formula  space group  system  theory  remark  result  lab value
trigonal ZrMoS4  P-3m1, no. 164  -  DFT (LDA)  -  density of states within about 0.4 eV of the Fermi energy 0.247 states/eV per atom  -
(10-10)-oriented hexagonal Ta2Ni3Al surface  P6_3/mmc, no. 194  4.2 Å film  DFT (r2SCAN)  -  density of states within about 0.2 eV of the Fermi energy 1.021 states/eV per atom  -
(001)-oriented orthorhombic CoGeTe surface  Pbca, no. 61  16.5 Å film  MACE-MPA-0 (machine-learned potential)  -  surface energy 0.43 J/m²  -
(010)-oriented monoclinic Ga2SSeTe surface  Cm, no. 8  3.9 Å film  r2SCAN+D3(BJ)-ATM+SOC  -  IP 5.79 eV  -
trigonal Hf3ZrSe3Te5  P3m1, no. 156  V_Se^0 (site 1 of 3), 48-atom cell, from the pure elements  HSE06+D3(BJ)  doubtful: it includes the strain energy of another functional's geometry  formation enthalpy 4.84 eV  -
Cu2RhSe4  P2/m  Br substituting for Se (next to 2 Cu and 2 Rh), 1 in 16  DFT (PBEsol)  -  density of states within about 0.4 eV of the Fermi energy 0.392 states/eV per atom  -
ScAuAgGa  -  (110)-cut slab, about 9 Å thick  hybrid DFT (HSE06)  -  WF 4.04 eV  -
trigonal Sn5Ge4Si3  P3m1, no. 156  Bi_Si (next to 3 Ge and 1 Sn), 1 in 9  DFT (LDA)  doubtful  energy of substitution 0.04 eV  -
(001)-oriented tetragonal Co8Au surface  I4/mmm, no. 139  3.5 Å film  HISS  doubtful: the cells may be in different spin or electronic states, so their differences needn't come from the stated change  density of states within about 0.2 eV of the Fermi energy 0.234 states/eV per atom; spin polarization near EF 30.09 %; maximum spin magnetic moment on a single atom 2.216 Bohr magnetons  -
HfTaS2Te2  P3m1  Br substituting for Te (next to 3 Ta), 25% Br  DFT (LDA)  -  density of states within about 0.4 eV of the Fermi energy 0.478 states/eV per atom  -
Ti2GeO6  P42/mnm  -  r2SCAN+D3(BJ)-ATM  -  conduction-band effective mass 1.26 m0  -
monoclinic W2MoS4Te2  Cm, no. 8  -  DFT (LDA)  -  calculated electronic band gap 0.79 eV  -
UGeTe  I4/mmm  -  DFT (LDA)  -  density of states within about 0.4 eV of the Fermi energy 2.166 states/eV per atom; spin polarization near EF 70.21 %; maximum spin magnetic moment on a single atom 1.603 Bohr magnetons  ordered moment 1.5 μB (UGeTe type, for U)
TiSnTaS6  Cm  sheet, 2 layers  r2SCAN+rVV10+SOC  -  density of states within about 0.2 eV of the Fermi energy 0.288 states/eV per atom  -
thortveitite-type Mn2P2O7  C2/m  -  hybrid DFT (HSE06)  not the ground state  calculated width of the largest electronic gap close to EF 4.615 eV; calculated E_LUMO − E_HOMO 4.615 eV; maximum spin magnetic moment on a single atom 4.443 Bohr magnetons  -
(100)-oriented tetragonal ThNiSi surface  I4_1md, no. 109  8.1 Å film  hybrid DFT (HSE06)  -  density of states within about 0.2 eV of the Fermi energy 0.564 states/eV per atom  -
(110)-oriented orthorhombic cobalt chromate surface  Cmcm, no. 63  4.5 Å film  DFT (r2SCAN)  -  IP 7.24 eV  -
trigonal RbK3Na2As2  P3m1, no. 156  V_Na^0 (site 2 of 2), 32-atom cell, from the pure elements  PET-OMat-S (machine-learned potential)  -  formation enthalpy 1.01 eV  -
MnFe7Pd6Ni2  C2  -  hybrid DFT (HSE06)  -  calculated electronic band gap 0.00 eV  -
(11-20)-oriented rhombohedral BaTiH4 surface  R-3m, no. 166  8.6 Å film  DFT (r2SCAN)  -  WF 1.57 eV  -
Ba2IrO4  P4/mmm  neutral O vacancy, 28-atom cell  DFT (PBEsol)  not the ground state  density of states within about 0.4 eV of the Fermi energy 0.500 states/eV per atom; spin polarization near EF -46.86 %; total spin moment per cell 7.91 Bohr magnetons; maximum spin magnetic moment on a single atom 1.150 Bohr magnetons  -
Ti5Te4  I4/m  -  TPSS  -  density of states within about 0.4 eV of the Fermi energy 0.900 states/eV per atom  -
(110)-oriented tetragonal Ca5Pd4Ag surface  P4/mmm, no. 123  9.9 Å film  SG4  -  density of states within about 0.2 eV of the Fermi energy 0.372 states/eV per atom  -
Ag4Al5  P-1  -  DFT (r2SCAN)  -  density of states within about 0.2 eV of the Fermi energy 0.287 states/eV per atom  -